First-principles data

Calculations on triclinic In$_2$ScGaAl$_4$O$_{12}$ (P1) with PBEsol yield an InGaAl$_2$O$_6$–InScAl$_2$O$_6$ mixing energy (Cm endmembers as reference) of 4.413 meV per atom.